| crystal | space group | method | calculated band gap [eV] |
|---|---|---|---|
| AgYO₂ | P6₃/mmc, hexagonal | HSE06 | 3.85 |